Calculated properties

When MgCdZnSeS$_2$ in C2, no. 5 is calculated with DFT-r2SCAN, the static dielectric constant is 8.3.

When CsNaOsO$_4$ in I$\bar{4}$, no. 82 is calculated with DFT-r2SCAN, the static dielectric constant is 4.4.

When CaZrSn$_2$O$_7$ in C2, no. 5 is calculated with DFT-PBEsol, the static dielectric constant is 12.2.

We ran DFT-PBEsol on ZnCdSn$_2$O$_6$ in R3, no. 146 (remark: doubtful) and found that its static dielectric constant is 15.9.

When CdSiN$_2$ in I$\bar{4}$2d, no. 122 is calculated with DFT (LDA), the static dielectric constant is 10.9.

We ran DFT-r2SCAN on SrCa$_3$O$_4$ in Pm$\bar{3}$m, no. 221 (+2% (001) biaxial strain) and found that its static dielectric constant is 22.9.

When wurtz-kesterite copper zinc silicon sulfide (-2% strain applied along the [100] axis) is calculated with DFT-r2SCAN, the static dielectric constant is 8.7.

When barium aluminum tantalate in Fm$\bar{3}$m, no. 225 is calculated with r2SCAN+D3(BJ)-ATM, the static dielectric constant is 23.4.